Calculated properties

- tetragonal BSi₂As (I4̄2d): vdW-DF2 (remark: doubtful) average electron effective mass 0.33 mₑ
- monoclinic ZnNaCsS₂ (C2/c): BLYP+D3(BJ) average electron effective mass 0.26 mₑ
- Ba2OsBiO6 (R-3): mBEEF (remark: not the ground state) average electron effective mass 0.54 mₑ
- monoclinic MgSiO₃ (C2/m): PBEsol average electron effective mass 0.42 mₑ
- monoclinic ZnMgRb₂STe₂ (Cm): PBEsol average electron effective mass 0.22 mₑ
- tetragonal In₄YP₅ (I4̄m2): r2SCAN+D3(BJ)-ATM average electron effective mass 0.13 mₑ
- BiSbTe2S (P2/m): r2SCAN+D4 average electron effective mass 0.10 mₑ
- CsKGeCl6 (F-43m): r2SCAN+D3(BJ)-ATM average electron effective mass 0.56 mₑ
- monoclinic In₆P₃SbAs₂ (Cm): HSE06 average electron effective mass 0.05 mₑ
- rhombohedral Sc₂Se₃ (R3̄c): MVS average electron effective mass 1.14 mₑ
- hexagonal LuFrTe₂ (P6₃/mmc): r²SCAN average electron effective mass 0.44 mₑ
- CrCdInF6 (P312): MS-PBEl average electron effective mass 1.69 mₑ
- orthorhombic SnNaBr₃ (Cmc2₁): HLE16 average electron effective mass 0.98 mₑ
- orthorhombic SrCs₂I₃Cl (Immm): r2SCAN+D4 average electron effective mass 0.36 mₑ
- Na3Tl2InO6 (C2/m): TASK average electron effective mass 0.37 mₑ
- CsNa4CuO2Se (P4/mmm): LDA average electron effective mass 0.70 mₑ